Simulation summary

PbSb2Te4 (space group #166), temperature: 900, doping: 20 by a constant relaxation time in r²SCAN with spin-orbit coupling -> thermopower at 900 K for electron doping of 10²⁰ cm⁻³ within the constant scattering time approximation -194 uV/K, S (p-type, 10²⁰ cm⁻³, 900 K, constant τ) 218 uV/K